Calculated properties

Formula & Case & Functional & Remark & Result \\
\hline
bare (110) face of molybdenum & reaction GaMe3 → C3H8Ga* + H* (by C-H scission; GaMe3 = trimethylgallium) at a full inhibitor layer of aniline (bound by aniline → C6H6N* + ½ H2; 2.6 per nm²), surface cell area 1.54 nm², p = 10 Pa & transition-state theory on rev-vdW-DF2//r2SCAN+rVV10 & not checked against measurements; the inhibitors move aside, over an unknown barrier; with estimated vibrations & log10 of the net rate per site in s⁻¹ at 150 °C, ignoring competing reactions -17.1; log10 of the net rate per site in s⁻¹ at 250 °C, ignoring competing reactions -14.1; log10 of the net rate per site in s⁻¹ at 350 °C, ignoring competing reactions -12.0 \\
a-HfO₂ slab with 6.7 surface OH per nm² & reaction C6H9* + H* → BuCCH at a full inhibitor layer of 1-hexyne (bound by BuCCH + OH* → C6H9* + H2O; 5.0 per nm²), slab cell with a surface area of 1.19 nm² & transition-state theory on ωB97M-V//r2SCAN+rVV10 & r2SCAN+rVV10 missed its lab check on layers' densities and losses; one patch of a glass that a learned potential made; the loss may only thin the layer; the reference surface relaxed to a lower form & log10 of the net rate per site in s⁻¹ at 150 °C, ignoring competing reactions 3.6; log10 of the net rate per site in s⁻¹ at 250 °C, ignoring competing reactions 5.5; log10 of the net rate per site in s⁻¹ at 350 °C, ignoring competing reactions 6.8; log10 of the net rate per site in s⁻¹ at 450 °C, ignoring competing reactions 7.7 \\
bare (0001) face of ruthenium & reaction RuO4 → RuO3* + O* at a full inhibitor layer of trimethylamine (bound by NMe3 → C3H8N* + ½ H2; 3.2 per nm²), less one molecule per cell,, surface cell area 1.57 nm², p = 10 Pa & transition-state theory on optB88-vdW//r2SCAN+rVV10 & not checked against measurements; an unconfirmed saddle; its electronic state is in doubt; with estimated vibrations & log10 of the net rate per site in s⁻¹ at 150 °C, ignoring competing reactions 4.3; log10 of the net rate per site in s⁻¹ at 250 °C, ignoring competing reactions 4.2; log10 of the net rate per site in s⁻¹ at 350 °C, ignoring competing reactions 4.1 \\
amorphous Al2O3 with 7.2 OH per nm² & reaction O-H* + MoO2Cl2 → O-MoO2Cl* + HCl at a full inhibitor layer of HCOOH (bound by HCOOH + OH* → CHO2* + H2O; 4.5 per nm²), less one molecule per cell,, 1.11 nm² cell, gas at 10 Pa & transition-state theory on HSE06-D3(BJ)//r2SCAN+rVV10 & not checked against measurements; an unconfirmed saddle; one patch of a glass that a learned potential made; the slab has a lower form; with estimated vibrations & log10 of the net rate per site in s⁻¹ at 250 °C, ignoring competing reactions -3.5; log10 of the net rate per site in s⁻¹ at 400 °C, ignoring competing reactions -2.8; log10 of the net rate per site in s⁻¹ at 550 °C, ignoring competing reactions -2.3 \\
a-TiO₂ slab with 4.1 surface OH per nm² & reaction butanal → butanal* (bound by its C and its O), surface cell area 1.46 nm², p = 10 Pa & transition-state theory on rev-vdW-DF2//r2SCAN+rVV10 & this method missed its lab check on sticking probabilities; one patch of a glass that a learned potential made; the product can fall back, so it assumes a further step that takes 1 s; with estimated vibrations & log10 of the net rate per site in s⁻¹ at 150 °C, ignoring competing reactions -8.0; log10 of the net rate per site in s⁻¹ at 250 °C, ignoring competing reactions -9.2; log10 of the net rate per site in s⁻¹ at 350 °C, ignoring competing reactions -10.1; log10 of the net rate per site in s⁻¹ at 450 °C, ignoring competing reactions -10.6 \\
bare (110) face of tungsten & reaction AlMe3 → AlMe2* + Me* (AlMe3 = trimethylaluminium) at a full inhibitor layer of (dimethylamino)trimethylsilane (bound by SiMe3(NMe2) → SiC5H14N* + ½ H2; 2.0 per nm²), less one molecule per cell,, surface cell area 1.48 nm², p = 10 Pa & transition-state theory on r2SCAN+rVV10 & not checked against measurements; the product can fall back, so it assumes a further step that takes 1 s; with estimated vibrations & log10 of the net rate per site in s⁻¹ at 150 °C, ignoring competing reactions 4.5; log10 of the net rate per site in s⁻¹ at 250 °C, ignoring competing reactions 4.2; log10 of the net rate per site in s⁻¹ at 350 °C, ignoring competing reactions 3.7 \\
methyl-functionalized amorphous SiO₂ (model of SiOCH) with 2.8 Si-CH₃/nm² and 1.4 OH/nm² & reaction C-H* + RuO4 → C-(RuO4·H)* at a full inhibitor layer of butylphosphonic acid (bound by BuPO3H2 + OH* → PC4H10O3* + H2O; 0.7 per nm²), surface cell area 1.45 nm², p = 10 Pa & transition-state theory on rev-vdW-DF2//r2SCAN+rVV10 & not checked against measurements; one patch of a glass that a learned potential made; the slab may have a lower form; with estimated vibrations & log10 of the net rate per site in s⁻¹ at 150 °C, ignoring competing reactions -9.4; log10 of the net rate per site in s⁻¹ at 250 °C, ignoring competing reactions -7.9; log10 of the net rate per site in s⁻¹ at 350 °C, ignoring competing reactions -8.4 \\
β-Si₃N₄(0001) slab carrying 6.0 OH and 6.0 NH surface groups per nm² & reaction O-H* + RuCpEt(CO)2 → O-RuEt(CO)2* + CpH (RuCpEt(CO)2 = dicarbonyl(cyclopentadienyl)(ethyl)ruthenium), surface cell area 1.50 nm², p = 10 Pa & transition-state theory on rev-vdW-DF2//r2SCAN+rVV10 & this method missed its lab check on sticking probabilities; the slab has a lower form; with estimated vibrations & log10 of the net rate per site in s⁻¹ at 150 °C, ignoring competing reactions -13.7; log10 of the net rate per site in s⁻¹ at 250 °C, ignoring competing reactions -11.2; log10 of the net rate per site in s⁻¹ at 350 °C, ignoring competing reactions -9.6; log10 of the net rate per site in s⁻¹ at 450 °C, ignoring competing reactions -8.4 \\
pristine TiN(100) & reaction Ru(tmm)(CO)3 → Ru(tmm)(CO)2* + CO* (Ru(tmm)(CO)3 = tricarbonyl(trimethylenemethane)ruthenium) at a full inhibitor layer of hexafluoroacetylacetone (enol) (bound by Hhfac → C5HO2F6* + ½ H2; 2.8 per nm²), surface cell area 1.78 nm², p = 10 Pa & transition-state theory on r2SCAN+rVV10 & not checked against measurements; from a constrained structure, not a true saddle; its electronic state is in doubt; the final products' energy is unknown; with estimated vibrations & log10 of the net rate per site in s⁻¹ at 150 °C, ignoring competing reactions -40.8; log10 of the net rate per site in s⁻¹ at 250 °C, ignoring competing reactions -33.4; log10 of the net rate per site in s⁻¹ at 350 °C, ignoring competing reactions -28.4 \\
hydroxylated m-ZrO₂(-111) with 4.5 × 10¹⁴ bridging OH/cm² & reaction O-H* + Ru(tmm)(CO)3 → O-Ru(CO)3(tmm·H)* (Ru(tmm)(CO)3 = tricarbonyl(trimethylenemethane)ruthenium), surface cell area 1.33 nm², p = 10 Pa & transition-state theory on optB88-vdW//r2SCAN+rVV10 & r2SCAN+rVV10 missed its lab check on sticking probabilities; a lower path may exist; the product can fall back, so it assumes a further step that takes 1 s; with estimated vibrations & log10 of the net rate per site in s⁻¹ at 150 °C, ignoring competing reactions -5.7; log10 of the net rate per site in s⁻¹ at 250 °C, ignoring competing reactions -7.2; log10 of the net rate per site in s⁻¹ at 350 °C, ignoring competing reactions -8.2; log10 of the net rate per site in s⁻¹ at 450 °C, ignoring competing reactions -8.9 \\
bare (111) face of copper & reaction RuO4 → RuO3* + O* at a full inhibitor layer of (dimethylamino)dimethyl(octyl)silane (bound by SiMe2(nOct)(NMe2) → SiC12H28N* + ½ H2; 1.3 per nm²), less one molecule per cell,, surface cell area 1.48 nm², p = 10 Pa & transition-state theory on rev-vdW-DF2//r2SCAN+rVV10 & not checked against measurements; its electronic state is in doubt; the product can fall back, so it assumes a further step that takes 1 s; with estimated vibrations & log10 of the net rate per site in s⁻¹ at 150 °C, ignoring competing reactions -5.0; log10 of the net rate per site in s⁻¹ at 250 °C, ignoring competing reactions -3.9; log10 of the net rate per site in s⁻¹ at 350 °C, ignoring competing reactions -3.2 \\
disordered RuO2 layer on Ru(0001), with 3.8 OH per nm² (a model of ruthenium's native oxide) & reaction O-[C3H9Si]* + Hf(NMe2)4 → O-Hf(NMe2)3* + [C3H9Si]NMe2 (Hf(NMe2)4 = tetrakis(dimethylamido)hafnium) at a full inhibitor layer of (dimethylamino)trimethylsilane (bound by SiMe3(NMe2) + H* → SiC3H9* + C2H7N; 2.5 per nm²), less one molecule per cell,, 1.57 nm² cell, gas at 10 Pa & transition-state theory on optB88-vdW//r2SCAN+rVV10 & not checked against measurements; from a constrained structure, not a true saddle; its electronic state is in doubt; one patch of a glass that a learned potential made; other bonds change too; the top may be a constrained point on the way into the layer; with estimated vibrations & log10 of the net rate per site in s⁻¹ at 150 °C, ignoring competing reactions -22.6; log10 of the net rate per site in s⁻¹ at 250 °C, ignoring competing reactions -19.2; log10 of the net rate per site in s⁻¹ at 350 °C, ignoring competing reactions -17.0 \\
Cu₂O(100) with a bridging OH density of 5.6 nm⁻², as a model of the native oxide on Cu & reaction C6H11* + H2O → C6H12O + H* at a full inhibitor layer of 3-hexyne (bound by hexyne + H* → C6H11*; 2.8 per nm²), surface cell area 1.43 nm², p = 10 Pa & transition-state theory on optB88-vdW//r2SCAN+rVV10 & r2SCAN+rVV10 missed its lab check on layers' densities and losses; a higher saddle may lie on the way; with estimated vibrations & log10 of the net rate per site in s⁻¹ at 150 °C, ignoring competing reactions -18.2; log10 of the net rate per site in s⁻¹ at 250 °C, ignoring competing reactions -14.6; log10 of the net rate per site in s⁻¹ at 350 °C, ignoring competing reactions -12.2; log10 of the net rate per site in s⁻¹ at 450 °C, ignoring competing reactions -10.4 \\